Simulation summary

C₁₀H₄O₄Pb in No. 2
functional: HSE06 hybrid DFT
calculated minimum direct energy gap: 3.88 eV
calculated fundamental gap including spin–orbit effects: 3.77 eV
calculated minimum direct band gap with spin-orbit coupling: 3.86 eV

Y6PdSe2S3 in C2/m
functional: r2SCAN meta-GGA
Y 4d orbital occupancy per atom: 2.1
Pd 4d orbital occupancy per atom: 9.3
centroid of the occupied Pd 4d PDOS (E_F = 0): -3.65 eV
Se 4p orbital occupancy per atom: 4.6
centroid of the occupied Se 4p PDOS (E_F = 0): -4.95 eV
S 3p orbital occupancy per atom: 4.6

KTiBr3 in P1
functional: r2SCAN+U+rVV10
mean atomic volume: 30.3 Å3/atom

LaPd4In3 in R-3m
functional: r2SCAN meta-GGA
ΔE_f: -0.68 eV atom⁻¹